Relaxed structures from a DFT study of randomly placed Ar atoms on Al sites in NiAl (Pm-3m); 2.8 per 100 lattice sites, or 6% of the Al sites

They can include metastable forms, forms that only their symmetry keeps from distorting, and reference structures, such as a clean host or a free molecule. Many lattices were held, and may come from another functional. Learned potentials proposed many of the starting structures, and made any amorphous part.

A periodic cell (100 Al, 6 Ar and 106 Ni atoms), relaxed in PBEsol with the lattice free:
212
Lattice="-0.0176 -11.5332 5.7729 2.9118 -5.7648 -11.5508 14.475 2.8928 2.8617" pbc="T T T"
Al 4.341 -7.187 -10.085
Ni 8.671 -5.707 -8.9
Ni 5.897 -8.785 -8.772
Ni 2.779 -8.693 -8.767
Ni 11.748 -5.854 -8.828
Ni 5.935 -5.603 -8.804
Ni 2.862 -5.705 -8.711
Al 7.539 -7.179 -7.464
Al 4.152 -10.223 -7.392
Al 10.271 -7.2 -7.351
Al 4.272 -12.999 -7.272
Al 7.312 -10.138 -7.315
Al 13.063 -7.212 -7.269
Ar 10.212 -4.251 -7.294
Al 13.108 -4.314 -7.252
Al 4.319 -4.231 -7.292
Al 7.272 -4.23 -7.287
Al 15.92 -4.28 -7.239
Ar 4.771 -7.222 -6.987
Ni 8.964 -8.636 -6.082
Ni 5.5 -9.131 -5.994
Ni 5.65 -11.581 -5.913
Ni 8.822 -11.559 -5.922
Ni 2.872 -14.389 -5.759
Ni 5.753 -14.321 -5.804
Ni 2.839 -11.557 -5.771
Ni 11.636 -11.522 -5.822
Ni 11.638 -8.658 -5.832
Ni 14.469 -8.665 -5.83
Ni 2.94 -5.779 -5.791
Ni 8.722 -5.775 -5.798
Ni 14.488 -5.77 -5.809
Ni 5.798 -5.344 -5.816
Ni 14.493 -2.875 -5.777
Ni 2.957 -2.811 -5.839
Ni 5.807 -2.834 -5.758
Ni 2.819 -8.767 -5.691
Ni 11.697 -5.871 -5.722
Ni 8.605 -2.767 -5.681
Ni 11.739 -2.785 -5.702
Ar 6.776 -7.202 -4.656
Al 7.246 -15.746 -4.428
Al 10.158 -12.917 -4.367
Al 13.1 -12.89 -4.357
Al 7.181 -12.824 -4.376
Al 10.22 -10.086 -4.376
Al 13.05 -10.081 -4.361
Al 15.896 -10.092 -4.362
Al 10.129 -7.229 -4.364
Al 15.891 -7.218 -4.375
Al 13.038 -4.364 -4.38
Al 15.978 -4.336 -4.357
Al 10.203 -1.476 -4.357
Al 15.938 -1.43 -4.385
Al 4.333 -15.813 -4.343
Al 4.314 -12.941 -4.334
Ar 7.321 -9.752 -4.3
Al 13.056 -7.249 -4.346
Ar 1.387 -4.306 -4.285
Al 4.341 -4.29 -4.262
Al 7.287 -4.256 -4.268
Al 10.158 -4.339 -4.313
Al 13.089 -1.422 -4.308
Al 4.246 -10.156 -4.235
Al 4.075 -7.238 -4.108
Ni 11.72 -14.261 -3.012
Ni 8.584 -14.239 -3.034
Ni 14.417 -3.008 -3.004
Ni 2.861 -14.371 -2.902
Ni 14.467 -14.364 -2.9
Ni 17.357 -14.365 -2.89
Ni 5.794 -14.34 -2.936
Ni 11.619 -11.519 -2.902
Ni 14.479 -11.505 -2.89
Ni 11.602 -8.66 -2.894
Ni 14.478 -8.654 -2.908
Ni 8.748 -5.756 -2.859
Ni 11.625 -5.788 -2.922
Ni 14.48 -5.783 -2.93
Ni 8.744 -2.872 -2.878
Ni 11.633 -2.91 -2.913
Ni 2.832 -11.578 -2.836
Ni 5.682 -11.581 -2.764
Ni 8.786 -11.561 -2.807
Ni 2.795 -8.742 -2.764
Ni 5.762 -2.879 -2.817
Ni 8.9 -8.645 -2.694
Ni 2.882 -5.77 -2.678
Ni 5.646 -5.688 -2.721
Ni 2.945 -2.79 -2.73
Ni 5.5 -8.685 -2.605
Al 15.907 -12.94 -1.462
Al 13.041 -10.086 -1.461
Al 15.896 -10.079 -1.459
Al 7.231 -7.233 -1.463
Al 13.05 -7.217 -1.465
Al 7.262 -4.346 -1.46
Al 10.172 -4.337 -1.47
Al 13.054 -4.348 -1.471
Al 10.193 -1.458 -1.466
Al 4.318 -12.976 -1.423
Al 7.24 -12.936 -1.444
Al 10.172 -12.925 -1.437
Al 13.056 -12.949 -1.448
Al 1.392 -10.145 -1.385
Al 7.215 -10.106 -1.381
Al 10.195 -10.121 -1.411
Al 1.402 -7.237 -1.393
Al 10.197 -7.182 -1.441
Al 15.88 -7.239 -1.434
Al 15.88 -4.387 -1.446
Al 4.305 -4.291 -1.364
Al 7.269 -1.489 -1.448
Al 1.419 -1.41 -1.394
Al 4.336 -1.418 -1.39
Al 12.99 -1.443 -1.449
Al 4.255 -10.165 -1.333
Al 4.26 -7.195 -1.321
Al 1.375 -4.298 -1.349
Ni 8.701 -11.548 0.022
Ni 11.629 -11.543 0.005
Ni 14.462 -11.513 -0.005
Ni 2.822 -8.688 0.049
Ni 5.745 -8.66 0.036
Ni 8.726 -8.668 -0.017
Ni 11.612 -8.656 -0.025
Ni 14.461 -8.66 -0.004
Ni 5.819 -5.779 0.008
Ni 8.707 -5.783 -0.041
Ni 11.623 -5.766 -0.042
Ni 14.469 -5.789 0.015
Ni 2.808 -5.747 0.04
Ni 2.85 -2.881 0.029
Ni 5.82 -2.895 0.005
Ni 8.731 -2.896 -0.04
Ni 11.625 -2.925 -0.037
Ni 5.704 -0.064 0.047
Ni 8.846 -0.099 0.037
Ni 2.876 0.032 0.012
Ni 11.605 0.016 -0.002
Ni 2.842 -11.569 0.055
Ni 5.752 -11.58 0.053
Ni 14.379 -2.997 0.102
Ni 14.349 0.134 0.123
Al 7.236 -10.098 1.397
Al 10.161 -10.099 1.419
Al 13.006 -10.065 1.416
Al 1.39 -7.228 1.443
Al 4.285 -7.192 1.42
Al 7.262 -7.237 1.396
Al 10.186 -7.199 1.37
Al 13.023 -7.219 1.425
Al 4.354 -4.367 1.394
Al 7.297 -4.355 1.374
Al 13.003 -4.373 1.449
Al 1.378 -4.316 1.433
Al 10.169 -4.35 1.384
Al 4.313 -1.468 1.403
Al 10.219 -1.497 1.392
Al 7.271 -1.429 1.385
Al 13.019 -1.445 1.428
Al 10.159 1.476 1.409
Al 4.278 -13.011 1.468
Al 1.4 -12.927 1.5
Al 7.21 -12.949 1.5
Al 1.408 -10.109 1.489
Al 4.302 -10.107 1.473
Al 15.888 -10.096 1.452
Al 12.989 1.51 1.469
Ni 8.817 -8.563 2.748
Ni 5.65 -11.629 2.826
Ni 8.832 -11.629 2.79
Ni 14.363 -11.416 2.805
Ni 5.679 -8.546 2.773
Ni 2.85 -5.776 2.83
Ni 5.824 -5.796 2.799
Ni 8.742 -5.789 2.795
Ni 5.861 -2.968 2.754
Ni 8.743 -2.904 2.787
Ni 11.579 0.019 2.849
Ni 2.864 -11.538 2.934
Ni 11.596 -11.527 2.864
Ni 14.437 -8.655 2.889
Ni 2.859 -8.625 2.874
Ni 11.586 -8.637 2.858
Ni 11.577 -5.793 2.86
Ni 14.448 -5.807 2.885
Ni 11.584 -2.911 2.854
Ni 14.417 -2.904 2.877
Ni 14.413 0.046 2.882
Al 7.328 -4.367 4.211
Al 1.41 -10.067 4.343
Ar 7.238 -10.094 4.298
Al 10.193 -10.079 4.308
Al 13.008 -10.073 4.331
Al 4.264 -10.047 4.328
Al 4.316 -7.163 4.292
Al 7.288 -7.176 4.254
Al 10.149 -7.2 4.284
Al 13.008 -7.218 4.316
Al 12.982 -4.361 4.283
Al 10.138 -4.333 4.275
Al 12.972 -1.445 4.27
Ni 11.567 -5.756 5.726
Ni 14.421 -5.772 5.737
Ni 14.352 -2.934 5.661
Ni 11.572 -8.612 5.759
Ni 14.426 -8.622 5.795
Ni 5.69 -8.463 5.807
Ni 8.811 -8.507 5.829
Al 7.273 -10.021 7.142
Al 13.011 -7.171 7.212

A periodic cell (100 Al, 6 Ar and 106 Ni atoms), relaxed in PBEsol with the lattice free:
212
Lattice="-2.8349 5.7901 -11.6014 2.8834 -11.5762 -5.8108 -14.3574 -2.9006 0.0427" pbc="T T T"
Al -4.236 -7.299 -15.975
Al -4.275 -4.302 -16.009
Ar -1.337 -4.325 -16.01
Al -12.812 -7.255 -15.926
Al -10.016 -7.263 -15.919
Al -7.128 -7.265 -15.915
Al -7.138 -4.363 -15.936
Ni -8.656 -8.783 -14.574
Ni -2.813 -5.868 -14.554
Ni -8.649 -5.753 -14.558
Ni -5.584 -5.73 -14.597
Ni -5.709 -2.83 -14.587
Ni -11.438 -8.735 -14.476
Ni -11.436 -5.786 -14.48
Ni -14.263 -2.888 -14.481
Ni -11.431 -2.882 -14.488
Ni -8.595 -2.878 -14.539
Ni -2.859 -2.695 -14.529
Ni 0.179 -5.906 -14.437
Ni -14.168 -5.665 -14.412
Al -4.19 -4.206 -13.26
Al -4.093 -7.328 -13.239
Al -1.34 -7.273 -13.099
Al -10.002 -4.358 -13.05
Al -7.172 -4.279 -13.128
Al -1.3 -4.27 -13.119
Al -7.144 -1.449 -13.078
Al -4.265 -1.414 -13.09
Al -1.349 -1.428 -13.104
Al -4.242 1.425 -13.069
Al -12.86 -10.185 -12.973
Al -10.009 -10.074 -12.982
Al -12.849 -7.252 -13.042
Al -10.022 -7.256 -13.019
Al -12.826 -4.316 -13.016
Al -15.719 -1.483 -13.037
Al -12.87 -1.461 -13.028
Al -10.004 -1.466 -13.047
Al -7.131 1.418 -13.045
Ar -6.945 -7.315 -12.735
Ni -2.771 -8.985 -11.868
Ni -2.819 -5.548 -11.93
Ni -5.443 -9.185 -11.831
Ni -5.526 -5.404 -11.825
Ni 0.055 -5.734 -11.674
Ni -5.684 -2.884 -11.669
Ni -2.791 -2.878 -11.706
Ni -5.662 -0.037 -11.65
Ni -2.774 -0.031 -11.657
Ni -2.772 2.865 -11.667
Ni 0.027 -8.765 -11.634
Ni -14.267 -5.777 -11.606
Ni -11.467 -5.811 -11.587
Ni -14.306 -2.923 -11.589
Ni -11.44 -2.899 -11.602
Ni -8.586 -2.915 -11.615
Ni -14.322 -0.024 -11.598
Ni -11.452 -0.013 -11.612
Ni -8.593 -0.017 -11.635
Ni -14.328 2.883 -11.605
Ni -11.489 2.891 -11.596
Ni -8.559 2.87 -11.592
Ni -5.668 2.86 -11.626
Ni -11.495 -8.697 -11.517
Ni -8.679 -5.732 -11.479
Ni -8.708 -8.744 -11.367
Ar -4.947 -7.281 -10.474
Ar -2.284 -7.225 -10.159
Al -10.055 -4.346 -10.163
Al -7.111 -4.334 -10.173
Al -4.205 -4.281 -10.166
Al -1.398 -4.312 -10.187
Al -12.896 -1.468 -10.182
Al -10.032 -1.469 -10.189
Al -7.126 -1.468 -10.239
Al -4.209 -1.492 -10.234
Al -1.39 -1.496 -10.217
Al -15.757 1.442 -10.161
Al -12.919 1.423 -10.171
Al -7.088 1.38 -10.239
Al -4.166 1.419 -10.249
Al -10.038 1.475 -10.219
Al -4.2 4.268 -10.196
Al -4.229 -10.23 -10.051
Al -13.056 -10.097 -10.063
Al -7.099 -10.062 -10.054
Al -12.92 -7.229 -10.108
Al -10.103 -7.22 -10.079
Al -12.885 -4.356 -10.132
Al -15.724 -1.475 -10.142
Al -10.093 -10.139 -10.044
Al -7.46 -7.171 -9.817
Ni -8.686 0.043 -8.897
Ni -5.519 -0.002 -8.916
Ni -14.406 -3.013 -8.771
Ni -11.409 -2.962 -8.783
Ni -8.669 -2.948 -8.805
Ni -5.626 -2.918 -8.8
Ni -2.778 -0.064 -8.779
Ni -14.402 0.076 -8.772
Ni -11.401 0.058 -8.848
Ni -8.493 2.729 -8.81
Ni -5.57 2.805 -8.819
Ni -14.333 -5.776 -8.666
Ni -2.812 -2.868 -8.679
Ni -2.775 2.866 -8.728
Ni -8.601 -11.562 -8.631
Ni -5.747 -11.589 -8.6
Ni -11.523 -11.543 -8.633
Ni -8.615 -8.774 -8.59
Ni -11.498 -8.651 -8.641
Ni 0.006 -8.696 -8.607
Ni -11.464 -5.759 -8.646
Ni 0.009 -5.67 -8.642
Ni -8.645 -5.607 -8.585
Ni -5.807 -5.618 -8.508
Ni -2.904 -5.512 -8.453
Ni -2.902 -8.899 -8.413
Ni -5.771 -8.786 -8.439
Al -7 1.317 -7.494
Al 1.453 -10.129 -7.287
Al 1.424 -7.178 -7.259
Al -10.062 1.306 -7.264
Al -4.183 1.334 -7.336
Al -10.051 -13.014 -7.214
Al -1.376 -10.167 -7.168
Al -10.046 -10.108 -7.213
Al -12.899 -7.194 -7.198
Al -10.02 -7.195 -7.225
Al -7.172 -7.195 -7.153
Al -4.318 -7.186 -7.212
Al -1.464 -7.162 -7.241
Al -12.912 -4.366 -7.188
Al -10.074 -4.264 -7.173
Al -1.393 -4.25 -7.189
Al -4.343 -4.225 -7.153
Al -10.054 -1.462 -7.217
Ar -12.894 -1.395 -7.154
Ar -7.198 -1.402 -7.216
Al -4.219 -1.439 -7.245
Al -1.391 -1.431 -7.223
Al -1.432 1.41 -7.242
Al -7.186 -10.165 -7.144
Al -4.318 -10.21 -7.121
Al -7.2 -4.278 -7.142
Ni -0.035 -11.722 -5.866
Ni -11.394 -11.467 -5.866
Ni -0.069 -8.527 -5.878
Ni -8.622 -11.596 -5.766
Ni -2.835 -11.635 -5.758
Ni -8.614 -8.657 -5.781
Ni -2.881 -8.657 -5.781
Ni -11.45 -8.641 -5.795
Ni -2.881 -5.72 -5.781
Ni 0.016 -5.729 -5.809
Ni -5.756 -11.626 -5.741
Ni -5.738 -8.675 -5.737
Ni -11.457 -5.783 -5.748
Ni -8.629 -5.745 -5.749
Ni -5.75 -5.731 -5.731
Ni -2.852 -2.857 -5.735
Ni 0.019 -2.872 -5.744
Ni -5.567 0.034 -5.669
Ni -2.832 -0.026 -5.729
Ni -14.436 -2.984 -5.596
Ni -11.424 -2.979 -5.597
Ni -8.717 -2.939 -5.589
Ni -5.67 -2.91 -5.617
Ni -8.722 -0.012 -5.585
Ni -14.482 0.094 -5.571
Ni -11.401 0.127 -5.568
Al -4.317 -7.202 -4.355
Al -1.441 -7.17 -4.387
Al 1.478 -7.139 -4.393
Al -10.018 -10.111 -4.343
Al -7.192 -10.126 -4.338
Al -12.888 -7.23 -4.318
Al -10.027 -7.231 -4.324
Al -7.185 -7.212 -4.332
Al -12.909 -4.364 -4.27
Al -7.185 -4.323 -4.279
Al -4.292 -4.336 -4.287
Al -1.424 -4.334 -4.335
Al -4.281 -1.451 -4.265
Al -1.436 -1.475 -4.275
Al -4.262 1.444 -4.26
Al -1.457 1.456 -4.294
Al -10.052 -4.383 -4.233
Al -12.944 -1.434 -4.208
Al -10.076 -1.446 -4.235
Al -7.167 -1.45 -4.207
Ni -11.467 -5.841 -2.858
Ni -5.754 -5.793 -2.88
Ni -2.87 -5.785 -2.905
Ni 0.026 -5.77 -2.922
Ni -2.851 -2.926 -2.866
Ni 0.026 -2.944 -2.899
Ni -8.601 -5.812 -2.844
Ni -14.358 -2.916 -2.829
Ni -11.493 -2.887 -2.831
Ni -8.63 -2.894 -2.812
Ni -5.735 -2.906 -2.836
Ni -5.7 -0.02 -2.788
Ni -2.855 -0.03 -2.831
Al -12.883 -4.39 -1.458
Al -1.408 -1.488 -1.45
Al -10.056 -4.364 -1.419
Al -7.181 -4.345 -1.432
Al -10.07 -1.453 -1.393
Al -7.177 -1.471 -1.381
Al -4.303 -1.506 -1.431
Ni -14.249 -3.013 -0.091

A periodic cell (100 Al, 6 Ar and 106 Ni atoms), relaxed in PBEsol with the lattice free:
212
Lattice="-0.0158 -5.79 11.5875 -8.6838 8.6069 5.7666 -11.5867 -8.6338 -2.8555" pbc="T T T"
Al -13.06 -7.2 -1.366
Al -10.206 -7.262 -1.326
Ni -11.646 -8.662 0.091
Ni -8.765 -5.87 0.111
Ni -14.527 -5.753 0.053
Ni -11.633 -5.767 0.082
Ni -8.739 -2.835 0.084
Ni -5.683 -2.833 0.078
Ni -0.038 -0.017 0.057
Al -10.13 -4.312 1.446
Al -7.205 -4.341 1.409
Al -4.301 -4.343 1.441
Al -7.222 -1.466 1.449
Al -13.092 -7.187 1.471
Al -10.159 -7.212 1.472
Al -15.992 -4.289 1.458
Al -13.087 -4.314 1.467
Al -10.149 -1.453 1.469
Al -13.064 -1.436 1.473
Al -4.306 -1.445 1.478
Al -1.45 -1.448 1.49
Al -4.371 1.421 1.493
Ni -11.562 -8.553 2.837
Ni -8.661 -5.757 2.845
Ni -5.753 -5.786 2.849
Ni -11.573 -5.713 2.843
Ni -8.699 -8.666 2.87
Ni -14.601 -5.721 2.872
Ni -17.422 -2.874 2.912
Ni -14.528 -2.881 2.888
Ni -11.617 -2.899 2.866
Ni -8.646 -2.902 2.856
Ni -5.763 -2.898 2.857
Ni -2.883 -2.901 2.89
Ni -11.57 -0.044 2.904
Ni -8.671 -0.033 2.876
Ni -5.792 -0.042 2.883
Ni -2.911 -0.009 2.916
Ni -8.702 2.868 2.874
Ni -5.836 2.892 2.882
Ni -17.492 -0.112 3.043
Ni -14.402 -0.103 3.023
Al -13.075 -7.056 4.2
Al -10.158 -10.127 4.267
Al -10.121 -7.157 4.258
Al -7.218 -7.229 4.267
Al -7.186 -4.372 4.259
Al -15.998 -4.299 4.337
Al -13.093 -4.333 4.304
Al -10.13 -4.288 4.259
Al -4.318 -4.338 4.271
Al -10.111 -1.481 4.284
Al -7.218 -1.475 4.308
Al -4.352 -1.466 4.33
Al -10.107 1.409 4.325
Al -7.232 1.444 4.294
Al -4.413 1.457 4.302
Al -10.101 4.306 4.336
Al -7.27 4.329 4.319
Al -18.878 -1.504 4.409
Al -15.942 -1.497 4.381
Al -13.006 -1.503 4.361
Al -1.488 -1.464 4.362
Al -12.979 1.39 4.354
Al -12.885 4.323 4.397
Al -15.948 1.211 4.543
Ar -13.114 -9.93 4.582
Ni -8.822 -8.694 5.631
Ni -11.506 -5.69 5.639
Ni -8.753 -5.677 5.612
Ni -8.561 -3.006 5.632
Ni -11.357 -8.585 5.706
Ni -14.62 -5.692 5.692
Ni -5.678 -5.696 5.656
Ni -11.663 -3.024 5.696
Ni -2.995 -2.981 5.718
Ni -5.79 -2.947 5.726
Ni -11.59 0.008 5.707
Ni -8.57 0.044 5.669
Ni -5.815 -0.021 5.744
Ni -3.048 0.086 5.688
Ni -17.397 -2.912 5.837
Ni -14.487 -2.925 5.804
Ni -14.395 -0.091 5.832
Ni -11.52 2.824 5.799
Ni -8.666 2.857 5.764
Ni -5.843 2.896 5.752
Ni -11.528 5.749 5.82
Ni -8.699 5.741 5.791
Ni -11.561 -11.628 5.93
Ni -17.452 -0.118 5.87
Ni -14.348 2.72 5.878
Ar -13.069 -7.407 7.089
Al -4.267 -7.195 7.229
Ar -7.252 -7.076 7.243
Al -13.035 -4.379 7.237
Al -10.117 -4.438 7.24
Al -7.236 -4.27 7.234
Al -15.915 -1.496 7.249
Al -13.025 -1.529 7.244
Al -7.191 -1.481 7.23
Al -4.455 -1.517 7.208
Al -15.899 1.363 7.241
Al -12.95 1.357 7.241
Al -10.073 1.433 7.224
Al -7.238 1.414 7.22
Al -4.421 1.442 7.196
Al -10.108 4.281 7.222
Al -7.258 4.299 7.221
Al -10.19 -10.086 7.255
Al -16.035 -7.186 7.318
Al -10.149 -7.196 7.268
Al -15.933 -4.353 7.26
Al -4.366 -4.353 7.251
Al -1.491 -4.338 7.257
Al -18.873 -1.512 7.27
Ar -10.07 -1.532 7.261
Al -13.091 -10.268 7.465
Ni -11.533 2.835 8.646
Ni -8.875 -8.689 8.744
Ni -5.576 -8.649 8.705
Ni -2.905 -5.772 8.723
Ni -17.371 -2.943 8.68
Ni -14.467 -2.942 8.698
Ni -14.423 -0.065 8.655
Ni -5.836 -0.031 8.7
Ni -3.266 -0.042 8.699
Ni -8.662 2.855 8.681
Ni -5.818 2.878 8.659
Ni -8.71 5.696 8.687
Ni -11.602 -11.588 8.802
Ni -9.055 -11.586 8.816
Ni -14.621 -8.759 8.842
Ni -11.565 -8.764 8.845
Ni -17.394 -5.75 8.756
Ni -14.579 -5.724 8.788
Ni -11.532 -5.745 8.803
Ni -5.683 -5.722 8.824
Ni -11.637 -3.07 8.775
Ni -8.576 -3.049 8.847
Ni -5.815 -2.955 8.753
Ni -3.041 -3.004 8.823
Ni -11.579 0.045 8.758
Ni -8.562 0.058 8.789
Ni -8.775 -5.729 8.864
Ar -7.209 -10.365 9.894
Al -15.912 -1.469 10.079
Al -12.937 -1.495 10.064
Al -12.984 1.431 10.084
Al -10.1 1.425 10.129
Al -10.14 4.267 10.11
Al -7.235 4.268 10.114
Al -13.091 -10.119 10.228
Al -7.23 -7.258 10.225
Al -15.967 -7.21 10.189
Al -13.069 -7.245 10.173
Al -10.167 -7.25 10.19
Al -4.308 -7.222 10.184
Al -18.861 -4.351 10.165
Al -13.055 -4.396 10.171
Al -10.143 -4.353 10.215
Al -7.213 -4.41 10.22
Al -4.359 -4.367 10.237
Al -1.483 -4.372 10.185
Al -15.951 -4.321 10.195
Al -10.095 -1.487 10.196
Al -7.244 -1.483 10.168
Al -4.416 -1.502 10.204
Al -7.226 1.446 10.167
Al -10.231 -10.113 10.274
Ni -14.298 -0.075 11.409
Ni -17.491 -2.826 11.489
Ni -14.354 -2.809 11.476
Ni -11.534 -0.015 11.541
Ni -11.581 2.857 11.545
Ni -8.669 5.622 11.487
Ni -14.539 -8.651 11.632
Ni -17.463 -5.829 11.569
Ni -14.462 -5.835 11.571
Ni -11.593 -5.827 11.608
Ni -8.711 -5.822 11.631
Ni -5.775 -5.823 11.644
Ni -2.895 -5.793 11.648
Ni -11.563 -2.928 11.582
Ni -8.68 -2.943 11.62
Ni -5.84 -2.929 11.646
Ni -8.682 -0.009 11.586
Ni -5.833 -0.027 11.627
Ni -8.701 2.864 11.578
Ni -11.647 -8.655 11.651
Ni -2.975 -2.952 11.681
Al -15.907 -1.263 12.789
Al -12.962 -4.394 13.012
Al -10.139 -4.375 13.05
Al -10.127 -1.467 13.029
Al -7.282 -1.464 13.044
Al -12.955 -1.439 12.972
Al -10.138 1.416 13.01
Al -7.277 1.42 13.025
Al -15.979 -7.194 13.073
Al -18.906 -4.429 13.063
Al -7.26 -4.381 13.052
Al -4.415 -1.481 13.08
Ar -15.934 -4.03 13.312
Ni -14.096 -2.883 14.482
Ni -11.542 -2.925 14.477
Ni -11.539 -0.021 14.471
Ni -8.715 -0.011 14.468
Ni -5.847 -0.003 14.474
Ni -8.739 2.832 14.455
Al -10.143 1.395 15.934
Al -7.283 1.408 15.924
